Calculations on a substitutional niobium impurity at the scandium site (14-fold site) in Sc3Mg5 (space group Cmmm) (substitution level 1/12) with DFT-HSE06 yield an average DOS within approximately ±0.4 eV of the Fermi level of 0.606 states/eV per atom.
With DFT-HSE06, we obtain for a neutral barium monovacancy (3-fold site) in In4Ba9 (space group P-1) (supercell of 26 atoms) an average DOS within approximately ±0.4 eV of the Fermi level of 0.991 states/eV per atom.
Calculations on a substitutional fluorine impurity at the oxygen site in IrLaBa2O6 (space group R-3) (substitution level 1/18) with DFT-HSE06 yield an average DOS within approximately ±0.4 eV of the Fermi level of 0.017 states/eV per atom, a total magnetization of the cell of 5 μ_B and a largest local spin magnetic moment μ_spin of 1.041 μ_B.
With DFT-r2SCAN, we obtain for As substituting for N in MgZr3N (space group Pmmm) (1 in 6) an average DOS within approximately ±0.4 eV of the Fermi level of 0.643 states/eV per atom.
With r²SCAN+SOC, we obtain for In2Zr8TiHf (space group C2/m) an average DOS within approximately ±0.4 eV of the Fermi level of 1.134 states/eV per atom and a ΔH_mix relative to HfZr4In (Cmmm) and TiZr4In (Cmmm) of 2.097 meV per atom.
With DFT-r2SCAN, we obtain for CuRh3Y2 (space group R-3m) an average DOS within approximately ±0.4 eV of the Fermi level of 0.694 states/eV per atom.
With DFT-PBEsol, we obtain for a neutral palladium monovacancy in InPd2Zr3 (space group P4/mmm) (supercell of 24 atoms) an average DOS within approximately ±0.4 eV of the Fermi level of 0.956 states/eV per atom.
Calculations on Si substituting for Al in Ni4Al (space group C2/m) (1 in 6) with DFT-PBEsol yield an average DOS within approximately ±0.4 eV of the Fermi level of 1.287 states/eV per atom.
Calculations on a neutral titanium self-interstitial in Ti2S3 (space group P-31c) (supercell of 40 atoms) with r²SCAN+D3(BJ) yield an average DOS within approximately ±0.4 eV of the Fermi level of 0.658 states/eV per atom.
With DFT-PBEsol, we obtain for In5Pd11 (space group P2/m) an average DOS within approximately ±0.4 eV of the Fermi level of 0.419 states/eV per atom.
With DFT-HSE06, we obtain for Ta4V2C3 (space group P3m1) an average DOS within approximately ±0.4 eV of the Fermi level of 0.274 states/eV per atom.
Calculations on a substitutional iodine impurity at the sulfur site (site 1 of 2) in Sc8P3S4O (space group R-3m) (substitution level 1/8) with AM05 yield an average DOS within approximately ±0.4 eV of the Fermi level of 0.435 states/eV per atom.